DFT results

Within r2SCAN+rVV10, the reaction Hf(NMe2)4 → C8H23HfN4* + H* (by C-H scission; Hf(NMe2)4 = tetrakis(dimethylamido)hafnium) at a full inhibitor layer of pyridine (bound by pyridine → C5H4N* + ½ H2; 4.2 per nm²), less one molecule per cell, on clean (111) surface of platinum (supercell area of 1.67 nm²) is found to have a Bader charge of the reacting Pt atom at the transition state of 0.00 e, a Bader charge of the reacting C atom at the transition state of 0.43 e and a Bader charge of the reacting H atom at the transition state of 0.03 e.